## clean (111) surface of copper in comparison with amorphous SiO<sub>2</sub> bearing 4.1 OH per square nanometer, initial uptake of tetrakis(dimethylamido)zirconium after the inhibitor bis(dimethylamino)dimethylsilane (100 Pa; a layer with a one-molecule gap in each cell wherever it stays), precursor pressure of 10 Pa
transition-state theory on rev-vdW-DF2//r2SCAN+rVV10 (no better than guessing on published processes) results
remark: this method missed its lab check on sticking probabilities; first steps on ideal surfaces, not a film's selectivity; one patch of a glass that a learned potential made; the slab has a lower form; this approach missed its lab check on selectivity; uptake on Cu(111) may be too high; uptake on SiO2 may be too high
log10 of the Cu(111)/SiO<sub>2</sub> uptake rate ratio at 150 °C: -0.1
log10 of the Cu(111)/SiO<sub>2</sub> uptake rate ratio at 250 °C: -1.1